Calculated properties

r2SCAN+SOC predicts that Ba2ScTaS6 in P21/c has a valence spin splitting of 0.00 meV, a valence spin splitting coefficient α of 0.00 eV Å, a conduction spin splitting of 0.00 meV and a conduction spin splitting coefficient α of 0.00 eV Å.
DFT-r2SCAN gives GaIn3Pd4Ba2 in #115 a states at the Fermi level of 0.56 per eV per atom.
DFT-r2SCAN gives omega-Fe an interband ε2 (3 eV) of 15 and an interband ε2 (5 eV) of 5.3.
DFT-r2SCAN gives RhCa3 in #62 an energy of formation of -0.30 eV per atom.
DFT-HSE06 predicts that N2H9InP2O8 in Fdd2 has a calculated least direct gap of 5.97 eV and a calculated band gap with spin-orbit coupling of 5.97 eV.
DFT-HSE06 gives CH4AgClN2S in #61 a calculated band gap of 3.96 eV.
DFT-r2SCAN gives BaGeSi in #198 a mean electron mass of 0.75 electron masses.
DFT-r2SCAN predicts that V4AmY3O16 in #21 has a sizes of spin moments (with spin-orbit coupling, Am) of 5.20 μB and a net spin moment (with spin-orbit coupling) of 5.83 μB per formula unit.
DFT-r2SCAN gives In2Pt2Sc in #59 a wavelength (dip in reflectance) of 400 nm and a reflectance (dip in reflectance) of 40 %.
r2SCAN+SOC gives CsSrF3 in R-3c a valence spin splitting of 0.00 meV, a valence spin splitting coefficient α of 0.00 eV Å, a conduction spin splitting of 0.00 meV and a conduction spin splitting coefficient α of 0.00 eV Å.
DFT-r2SCAN gives Rh3Ti in #194 a plasma frequency of 5.12 eV, a rms Fermi velocity of 4.38 ×10⁵ m/s, a resistivity times mean free path of 9.01 ×10⁻¹⁶ Ω m², a lowest plasma frequency of 4.83 eV, a highest plasma frequency of 5.66 eV and a resistivity times mean free path along best axis of 7.69 ×10⁻¹⁶ Ω m².
DFT-r2SCAN gives Ga2Ru4MnMg in #123 (remark: metallic, and in good metals electrons carry most of the heat) a bulk over shear modulus of 1.89, a longitudinal sound speed of 5.93 km/s, a transverse sound speed of 3.30 km/s, a mean sound speed of 3.68 km/s, a Debye temperature of 459 K and a minimum lattice thermal conductivity of 1.2 W/(m K).
DFT-r2SCAN predicts that Sn5Ag3Sr2 in #72 has a mean Bader basin volume (Sr) of 21.3 Å³, a mean Bader basin volume (Ag) of 24.9 Å³ and a mean Bader basin volume (Sn) of 29.6 Å³.
r2SCAN+U+rVV10 predicts that Co9FeO20 in P-1 has a hole density of states mass of 9.3 m_e, an effective density of valence states at 300 K of 7.1e+20 per cm³ and a distance to the next valence band of its spin of 0.40 eV.
DFT-r2SCAN predicts that NiWB2 in #62 has a shear modulus of 169 GPa, a Young's modulus of 432 GPa, a Poisson ratio of 0.28, a density of 12.1 g/cm³, a hydrostatic bulk modulus of 326 GPa and a universal anisotropy index of 0.34.
r2SCAN+U gives NdCoB5O10 in P21/c an energy of formation of -2.76 eV per atom.
DFT-r2SCAN gives GaSr2Si in #11 an electrons per atom (filled shells, Ga 4s) of 1.4, a band centre from the Fermi level (filled shells, Ga 4s) of -5.82 eV, an electrons per atom (filled shells, Ga 4p) of 2.9, a band centre from the Fermi level (filled shells, Ga 4p) of -1.53 eV, an electrons per atom (filled shells, Si 3p) of 3.6 and a band centre from the Fermi level (filled shells, Si 3p) of -1.77 eV.
r2SCAN+rVV10 gives Pt3MnO8 in #166 a bulk modulus of 89 GPa.
DFT-r2SCAN gives In5Co2Y4 in #10 a field gradient Vzz (Co) of 4.38 ×10²¹ V/m², a field gradient's asymmetry (Co) of 0.79, a quadrupole coupling size (Co) of 44.4 MHz and a highest NQR line (Co) of 8.89 MHz.
DFT-r2SCAN gives Al4ZnPt3La2 in #115 a shear modulus of 25.1 GPa, a Young's modulus of 70.1 GPa, a Poisson ratio of 0.40, a density of 8.76 g/cm³, a hydrostatic bulk modulus of 114 GPa and a universal anisotropy index of 0.97.
r2SCAN+U shifted to the HSE06 gap predicts that FeK3O4 in #62 has a refractive index at long wavelengths of 1.86, an electronic permittivity of 3.45, a refractive index at 589 nm of 2.10, a birefringence at long wavelengths of 0.183, a birefringence at 589 nm of 0.545 and an onset of direct absorption at 1 per μm of 2.11 eV.
DFT-r2SCAN predicts that V3YBa2O11 in #14 has a mean Bader charge (Ba) of 1.68 e, a mean Bader charge (Y) of 2.31 e, a mean Bader charge (V) of 2.23 e and a mean Bader charge (O) of -1.13 e.
DFT-r2SCAN predicts that Mo6LuSe8 in #148 has an interband ε2 (0.5 eV) of 8.6, an interband ε2 (0.75 eV) of 3.9, an interband ε2 (1 eV) of 2.3, an interband ε2 (1.25 eV) of 2.2, an interband ε2 (1.5 eV) of 6.3 and an interband ε2 (2 eV) of 13.
DFT-r2SCAN predicts that Cu2V in #139 has a permittivity at 633 nm (ε1) of -1.0 and a permittivity at 633 nm (ε2) of 19.